DFT results

Compound; Space group; System; Method; Remark; ²⁸Si→³⁰Si isotope shift of the harmonic frequency for the defect's Si atom [1/cm]
HfZrO4; Pc; Sc on Hf's site next to Si on Hf's site, polar orthorhombic phase, Hf and Zr in alternate (001) planes, charge -1, C1 symmetry, local vibrational mode: the 3rd highest of 3; r2SCAN; "its lab check passed, but had no case like this; the structure may be metastable in r2SCAN; may lie within the host's longitudinal optical band"; -9.6